Calculated properties

Task: estimate the PBEsol result for AgAl₂Co (space group P4/mmm, no. 123) (-1% equibiaxial strain in (001)).
Answer: lattice constant a 2.821 Å, cell length c 6.821 Å, calculated density 6.752 g/cm^3, mean nearest-neighbor separation 2.538 Å, minimum first-shell coordination distance d_min of Co 2.443 Å and longest Co–neighbour distance in the first coordination sphere 2.443 Å

Task: estimate the PBEsol result for B₈CrMo (space group C2/m, no. 12) (+0.8% strain applied along the [010] axis).
Answer: lattice constant a 7.419 Å, length of lattice vector b 2.912 Å, cell length c 7.395 Å, calculated density 4.928 g/cm^3, mean nearest-neighbor separation 1.826 Å and minimum first-shell coordination distance d_min of B 1.741 Å

Task: estimate the PBE result for AsPRu (space group Pmn2₁, no. 31) (-0.75% strain applied along the [001] axis).
Answer: lattice constant a 2.954 Å, length of lattice vector b 5.337 Å, cell length c 6.038 Å, calculated density 7.221 g/cm^3, mean nearest-neighbor separation 2.354 Å and minimum first-shell coordination distance d_min of Ru 2.338 Å
Experimentally, unstrained AsPRu (loellingite, Pnnm) has a density of 7.41 g/cm³ (298 K).

Q: What does PBEsol give for FeCo2NiB4 (space group Pm) (-1% uniaxial strain along [010])?
A: The lattice constant a is 3.909 Å, the length of lattice vector b is 3.017 Å, the cell length c is 5.131 Å, the calculated density is 7.564 g/cm^3, the mean nearest-neighbor separation is 1.944 Å and the minimum first-shell coordination distance d_min of Co is 2.042 Å.

Task: estimate the PBE+D3(BJ) result for PtS₂Se₂Zr (space group P2/m, no. 10).
Answer: lattice constant a 5.868 Å, length of lattice vector b 3.683 Å, cell length c 5.923 Å, calculated density 6.634 g/cm^3, mean nearest-neighbor separation 2.497 Å and interaxial angle β in the conventional cell 96.30 degrees

Q: What does PBE give for ZnSnPAs (space group I212121) (-2% biaxial strain in the (001) plane)?
A: The lattice constant a is 5.684 Å, the length of lattice vector b is 5.713 Å, the cell length c is 11.92 Å, the calculated density is 4.978 g/cm^3, the mean nearest-neighbor separation is 2.449 Å and the minimum first-shell coordination distance d_min of As is 2.477 Å.

Q: What does PBE give for LaLuAl2O6 (space group P-3m1)?
A: The lattice constant a is 3.574 Å, the cell length c is 11.46 Å, the calculated density is 6.074 g/cm^3 and the mean nearest-neighbor separation is 1.956 Å.

Task: estimate the PBE+D3(BJ) result for MoSe₈W₃ (space group Imm2, no. 44) (-2% equibiaxial strain in (010)).
Answer: lattice constant a 3.215 Å, length of lattice vector b 25.75 Å, cell length c 5.569 Å, calculated density 9.217 g/cm^3, mean nearest-neighbor separation 2.522 Å and minimum first-shell coordination distance d_min of W 2.519 Å

Task: estimate the LDA result for Al₂As₃Ga (space group I-4m2, no. 119) (+3% equibiaxial strain in (110)).
Answer: lattice constant a 3.988 Å, cell length c 17.39 Å, calculated density 4.193 g/cm^3, mean nearest-neighbor separation 2.463 Å, minimum first-shell coordination distance d_min of Al 2.462 Å and longest Al–neighbour distance in the first coordination sphere 2.466 Å

Task: estimate the r2SCAN+D3(BJ) result for MoS₂Se₂W (space group P-3m1, no. 164) (-1% strain applied along the [1-100] axis).
Answer: lattice constant a 3.211 Å, cell length c 25.45 Å, calculated density 7.288 g/cm^3, mean nearest-neighbor separation 2.439 Å, minimum first-shell coordination distance d_min of Mo 2.399 Å and longest Mo–neighbour distance in the first coordination sphere 2.520 Å

Q: What does PBEsol give for Al₃Cu₂In (space group Fmm2, no. 42)?
A: The lattice constant a is 4.952 Å, the length of lattice vector b is 8.749 Å, the cell length c is 8.648 Å, the calculated density is 5.723 g/cm^3 and the mean nearest-neighbor separation is 2.560 Å.

Task: estimate the PBEsol result for Au₂CuSn₃ (space group P-3m1, no. 164) (+2% strain applied along the [1-100] axis).
Answer: lattice constant a 4.320 Å, cell length c 15.98 Å, calculated density 10.63 g/cm^3, mean nearest-neighbor separation 2.699 Å, minimum first-shell coordination distance d_min of Sn 2.741 Å and longest Sn–neighbour distance in the first coordination sphere 2.854 Å